First-principles data

formula & symmetry & system & functional & result \\
\hline
orthorhombic PbAl$_{2}$O$_{4}$ (lead aluminate) & Ama2, orthorhombic & - & DD-r²SCANH with spin-orbit coupling & theoretical band gap 5.81 eV \\
triclinic MgAl$_{2}$Si$_{10}$O$_{24}$ & P1, triclinic & - & r2SCAN & magnetic moment 0.00 μB/atom \\
tetragonal MnIn$_{2}$I$_{4}$(211) slab & I$\bar{4}$2m, tetragonal & - & r²SCAN+U+rVV10 & surface energy 0.12 J/m2 \\
trigonal InBO$_{3}$ (indium(III) borate) & P$\bar{3}$1c, trigonal & H interstitial & derived from HSE06, and from the study of a defect (r²SCAN, against HSE06's band edges) & formation energy of H⁺ at hydrogen's donor level 2.30 eV \\
trigonal Mg$_{6}$Ir$_{2}$O$_{9}$ & P$\bar{3}$1m, trigonal & - & HSE06 & theoretical least direct gap 3.79 eV; theoretical band gap with spin-orbit coupling 3.57 eV \\
cubic Mn$_{2}$WSi(331) slab & Fm$\bar{3}$m, cubic & no spin & r2SCAN & surface energy 3.41 J/m2 \\
tetragonal Fe$_{2}$Co$_{4}$ZnAl(111) slab & P4/mmm, tetragonal & - & r2SCAN & surface energy 2.48 J/m2 \\
monoclinic NaAgAu$_{2}$Hf$_{2}$O$_{6}$ & C2/m, monoclinic & - & HSE06 & theoretical band gap 3.01 eV \\